rev-vdW-DF2 gives the reaction Al(CH3CH(CH2)CH3)2Cl* → Al(CH3CH(CH2)CH3)2* + Cl* on Al-terminated γ-TiAl(110) (remark: this method missed its lab check) an activation barrier from the adsorbed reactant of 0.18 eV and an energy of the transition state relative to the gas-phase reactant of -1.35 eV.
DFT-r2SCAN gives Ge (Fd-3m) doped with 0.463 at.% substitutional Sb (2.0×10²⁰ cm⁻³) (periodically repeated neutral dopants, lattice constants fixed at the undoped r2SCAN values, no SOC, L-point conduction band edge) (remark: the same calculation in HSE06 missed its lab check; the band edge that is followed isn't the host's outermost in this method) a calculated change in the band gap (undoped host with as many electrons in jellium) of -0.002 eV.